Simulation summary

Q: What does r2SCAN+rVV10 give for a single Mn adatom supported on a MoS2 monolayer sheet (remark: functionals disagree on its spin)?
A: The nearest-neighbor S distance at the saddle point of the minimum-barrier hop is 2.50 angstrom, the zTS − z_top(clean) for the lowest-barrier hop is 1.97 angstrom, the Bader charge at the transition state of the lowest-barrier hop is 0.69 e and the absolute Hirshfeld spin moment of the adatom at the saddle point of the easiest hop is 5.33 μ_B.